Computed values

We ran r2SCAN+rVV10 on a free-standing (111) film of 6 cation layers cut from polar orthorhombic (Pca21) Hf0.5Zr0.5O2 (polar axis c, Hf and Zr in alternate planes, with 1 × (OH⁻ added on the positive face and H⁺ added on the negative face), doped with 1 La for Hf and 1 interstitial H per 45 Å² cell, dopants in the outermost cation layer at the polarization's positive face) (remark: this method missed its lab check) and found that its segregation energy from the film's middle (negative if favorable) is -2.604 eV per La.